First-principles data

Formula & Case & Theory & Remark & Result \\
\hline
methyl-terminated amorphous SiO2 with residual OH (2.8 Si-CH3 and 1.4 OH per nm²), a model of SiOCH & reaction O-H* + HfCl4 → O-HfCl3* + HCl at a full inhibitor layer of acetic acid (bound by AcOH + OH* → C2H3O2* + H2O; 0.7 per nm²), 1.45 nm² cell, gas at 10 Pa & transition-state theory on HSE06-D3(BJ)//r2SCAN+rVV10 & not checked against measurements; one patch of a glass that a learned potential made; the slab may have a lower form; with estimated vibrations & log₁₀ of the net reaction rate per surface site (s⁻¹) at 150 °C, side reactions ignored -2.3; log₁₀ of the net reaction rate per surface site (s⁻¹) at 250 °C, side reactions ignored -1.3; log₁₀ of the net reaction rate per surface site (s⁻¹) at 350 °C, side reactions ignored -1.1 \\
clean p(2×2)-reconstructed Si(100) surface with asymmetric dimers & reaction Ge2H6 → GeH2(GeH3)* + H*, 1.18 nm² cell, gas at 10 Pa & transition-state theory on HSE06-D3(BJ)//r2SCAN+rVV10 & r2SCAN+rVV10 missed its lab check on sticking probabilities; a lower path may exist; with estimated vibrations & log₁₀ of the net reaction rate per surface site (s⁻¹) at 150 °C, side reactions ignored 4.3; log₁₀ of the net reaction rate per surface site (s⁻¹) at 250 °C, side reactions ignored 4.3; log₁₀ of the net reaction rate per surface site (s⁻¹) at 350 °C, side reactions ignored 4.2; log₁₀ of the net reaction rate per surface site (s⁻¹) at 450 °C, side reactions ignored 4.2 \\
clean Ru(0001) & reaction Ru(EtCp)2 → C14H17Ru* + H* (by C-H scission; Ru(EtCp)2 = bis(ethylcyclopentadienyl)ruthenium) at a full inhibitor layer of hexanethiol (bound by HexSH → C6H13S* + ½ H2; 5.7 per nm²), less one molecule per cell,, 1.57 nm² cell, gas at 10 Pa & transition-state theory on optB88-vdW//r2SCAN+rVV10 & not checked against measurements; assumes that the H is carried off; with estimated vibrations & log₁₀ of the net reaction rate per surface site (s⁻¹) at 150 °C, side reactions ignored -11.3; log₁₀ of the net reaction rate per surface site (s⁻¹) at 250 °C, side reactions ignored -9.5; log₁₀ of the net reaction rate per surface site (s⁻¹) at 350 °C, side reactions ignored -8.2 \\
a-Si3N4 surface bearing 4.3 NH2 groups and 4.3 NH groups per nm² & reaction [C5H7O2]* + Mo(NMe2)4 → NMe2* + [C5H7O2]Mo(NMe2)3 (Mo(NMe2)4 = tetrakis(dimethylamido)molybdenum) at a full inhibitor layer of acetylacetone (enol) (bound by Hacac + NH2* → C5H7O2* + NH3; 3.4 per nm²), 1.16 nm² cell, gas at 10 Pa & transition-state theory on rev-vdW-DF2//r2SCAN+rVV10 & not checked against measurements; from a constrained structure, not a true saddle; its edge-sharing tetrahedra may be unusually reactive; one patch of a glass that a learned potential made; the final products' energy is unknown; the slab has a lower form; with estimated vibrations & log₁₀ of the net reaction rate per surface site (s⁻¹) at 150 °C, side reactions ignored -58.3; log₁₀ of the net reaction rate per surface site (s⁻¹) at 250 °C, side reactions ignored -47.7; log₁₀ of the net reaction rate per surface site (s⁻¹) at 350 °C, side reactions ignored -40.5 \\
a-Al2O3 with an OH site density of 7.2 sites/nm² & reaction OH* + Hhfac → hfac* + H2O (Hhfac = hexafluoroacetylacetone (enol)), 1.11 nm² cell, gas at 10 Pa & transition-state theory on optB88-vdW//r2SCAN+rVV10 & r2SCAN+rVV10 missed its lab check on sticking probabilities; no saddle was found; one patch of a glass that a learned potential made; the slab has a lower form; with estimated vibrations & log₁₀ of the net reaction rate per surface site (s⁻¹) at 150 °C, side reactions ignored 2.3; log₁₀ of the net reaction rate per surface site (s⁻¹) at 250 °C, side reactions ignored 2.1; log₁₀ of the net reaction rate per surface site (s⁻¹) at 350 °C, side reactions ignored 2.0; log₁₀ of the net reaction rate per surface site (s⁻¹) at 450 °C, side reactions ignored 1.9 \\
a-TiO2 with an OH site density of 4.1 sites/nm² & reaction O-H* + hexyne → O-(hexyne·H)* (hexyne = 3-hexyne), 1.46 nm² cell, gas at 10 Pa & transition-state theory on rev-vdW-DF2//r2SCAN+rVV10 & this method missed its lab check on sticking probabilities; one patch of a glass that a learned potential made; the product can fall back, so it assumes a further step that takes 1 s; the saddle may be that of another motion & log₁₀ of the net reaction rate per surface site (s⁻¹) at 150 °C, side reactions ignored -3.0; log₁₀ of the net reaction rate per surface site (s⁻¹) at 250 °C, side reactions ignored -5.1; log₁₀ of the net reaction rate per surface site (s⁻¹) at 350 °C, side reactions ignored -6.7; log₁₀ of the net reaction rate per surface site (s⁻¹) at 450 °C, side reactions ignored -7.9 \\
amorphous HfO2 with 6.7 OH per nm² & reaction HfCl4 → HfCl3* + Cl* at a full inhibitor layer of trimethoxy(propyl)silane (bound by Si(nPr)(OMe)3 + H* → SiC5H13O2* + CH4O; 2.5 per nm²), less one molecule per cell,, 1.19 nm² cell, gas at 10 Pa & transition-state theory on r2SCAN+rVV10 & not checked against measurements; from a constrained structure, not a true saddle; one patch of a glass that a learned potential made; the product can fall back, so it assumes a further step that takes 1 s; with estimated vibrations & log₁₀ of the net reaction rate per surface site (s⁻¹) at 150 °C, side reactions ignored -6.5; log₁₀ of the net reaction rate per surface site (s⁻¹) at 250 °C, side reactions ignored -5.2; log₁₀ of the net reaction rate per surface site (s⁻¹) at 350 °C, side reactions ignored -4.5 \\
bare TiN(100) slab & reaction Ru(EtCp)2 → C14H17Ru* + H* (by C-H scission, on the surface's metal atoms; Ru(EtCp)2 = bis(ethylcyclopentadienyl)ruthenium) at a full inhibitor layer of acetic acid (bound by AcOH → C2H3O2* + ½ H2; 5.6 per nm²), less one molecule per cell,, 1.78 nm² cell, gas at 10 Pa & transition-state theory on r2SCAN+rVV10 & not checked against measurements; assumes that the H is carried off; its electronic state is in doubt; no saddle was found; other bonds change too; the products lie above the transition state; with estimated vibrations & log₁₀ of the net reaction rate per surface site (s⁻¹) at 150 °C, side reactions ignored -5.3; log₁₀ of the net reaction rate per surface site (s⁻¹) at 250 °C, side reactions ignored -3.9; log₁₀ of the net reaction rate per surface site (s⁻¹) at 350 °C, side reactions ignored -3.4 \\
clean Cu(111) & reaction AlMe3 → AlMe2* + Me* (AlMe3 = trimethylaluminium) at a full inhibitor layer of acetic acid (bound by AcOH → C2H3O2* + ½ H2; 6.7 per nm²), 1.48 nm² cell, gas at 10 Pa & transition-state theory on rev-vdW-DF2//r2SCAN+rVV10 & not checked against measurements; from a constrained structure, not a true saddle; the inhibitors move aside, over an unknown barrier; with estimated vibrations & log₁₀ of the net reaction rate per surface site (s⁻¹) at 150 °C, side reactions ignored -3.7; log₁₀ of the net reaction rate per surface site (s⁻¹) at 250 °C, side reactions ignored -3.0; log₁₀ of the net reaction rate per surface site (s⁻¹) at 350 °C, side reactions ignored -2.6 \\
clean W(110) & reaction HfCp(NMe2)3 → C11H22HfN3* + H* (by C-H scission; HfCp(NMe2)3 = (cyclopentadienyl)tris(dimethylamido)hafnium) at a full inhibitor layer of aniline (bound by aniline → C6H6N* + ½ H2; 2.0 per nm²), 1.48 nm² cell, gas at 10 Pa & transition-state theory on r2SCAN+rVV10 & not checked against measurements; assumes that the H is carried off; its electronic state is in doubt; with estimated vibrations & log₁₀ of the net reaction rate per surface site (s⁻¹) at 150 °C, side reactions ignored 0.2; log₁₀ of the net reaction rate per surface site (s⁻¹) at 250 °C, side reactions ignored -1.2; log₁₀ of the net reaction rate per surface site (s⁻¹) at 350 °C, side reactions ignored -2.1 \\
clean Mo(110) & reaction MoO2Cl2 → MoO2Cl* + Cl* at a full inhibitor layer of benzotriazole (bound by benzotriazole → C6H5N3*; 2.0 per nm²), 1.54 nm² cell, gas at 10 Pa & transition-state theory on r2SCAN+rVV10 & not checked against measurements; the inhibitors move aside, over an unknown barrier; the product can fall back, so it assumes a further step that takes 1 s; with estimated vibrations & log₁₀ of the net reaction rate per surface site (s⁻¹) at 250 °C, side reactions ignored -2.5; log₁₀ of the net reaction rate per surface site (s⁻¹) at 400 °C, side reactions ignored -1.9; log₁₀ of the net reaction rate per surface site (s⁻¹) at 550 °C, side reactions ignored -1.6 \\